{"compound": "O_i defect in amorphous In-Ga-Zn oxide, cation ratio In:Ga:Zn = 2:1:1", "system": "at a site where it rests at charge 0 as a peroxide ion, with O bonded to Zn at 2.06 Å, In at 2.18 Å, In at 2.40 Å, and O bonded to In at 2.16 Å, In at 2.19 Å, Zn at 2.28 Å", "method": "r²SCAN", "remark": "a learned potential made the glass; not checked against measurements, and a related check on crystals missed; one site in one model", "(2-/0) charge transition level above the VBM [eV]": 0.34}
{"compound": "gas-phase dissociative ionization e⁻ + GaMe2(tBu) → GaMe(tBu) + CH3⁺ + 2 e⁻", "method": "B2GP-PLYP-D3(BJ)//ωB97X-D3(BJ)", "remark": "not checked against measurements", "thermodynamic threshold (T = 0 K) [eV]": 12.90}
{"compound": "PdAl", "space_group": "P213", "system": "r2SCAN structure", "method": "PBEsol + Boltzmann transport with a constant mean free path", "remark": "the same calculation in r2SCAN missed its lab check", "ordinary RH at 295 K (low-field limit, negative if electron-like) [×10⁻¹⁰ m³/C]": 7.51}
{"compound": "4H-carborundum", "system": "cadmium-for-silicon substitution (Cd_Si), on the hexagonal site of Si, net spin 3 μB at charge +1 and 2 μB at charge 0", "method": "r²SCAN", "remark": "such barriers missed their lab check, and real ones can be far lower", "height of the crossing point above the initial-state minimum in the configuration coordinate diagram, hole capture at q = 0 [eV]": 0.00, "Marcus barrier height for hole trapping at the defect with charge 0 [eV]": 0.00}
{"compound": "B substituting for Si at the coincidence interface of tetragonal MoSi2(110) with Ti-terminated TiN(111)", "system": "substituting on the most open Si site, one solute atom per 0.71 nm², matched at 4:9 surface cells, rotated by 0.1°, TiN strained by 0.9% and 0.6%", "method": "r²SCAN", "remark": "not checked against measurements; an idealized interface, with no sites tried inside the TiN", "impurity segregation energy with respect to a substitutional lattice site in bulk MoSi2 (negative if bound) [eV]": -0.26}
{"compound": "gaseous FeF2(CO)2⁻", "system": "quartet, anion of: dicarbonyldifluoroiron", "method": "r2SCAN-D4//ωB97X-D3(BJ)", "remark": "a ground state's spin is unsure", "Eel(doublet) − Eel(quartet) [eV]": -0.08}
{"compound": "bare Cu(111)", "system": "reaction C3H7Cl2Si* → C3H7* + Cl2Si* at a full inhibitor layer of trichloro(propyl)silane (bound by Si(nPr)Cl3 → SiC3H7Cl2* + Cl*; 2.0 per nm²), 1.48 nm² cell", "method": "RPBE//r2SCAN+rVV10", "remark": "r2SCAN+rVV10 missed its lab check on layers' densities and losses; an unconfirmed saddle", "activation energy (E_act) [eV]": 1.69}
{"compound": "gaseous SnH2Cl", "system": "name: chlorodihydridotin", "method": "binary-encounter-Bethe (BEB) theory on Hartree-Fock orbitals with an ωB97M-V threshold", "remark": "not checked against measurements", "electron energy at the peak of the ionisation cross section [eV]": 60}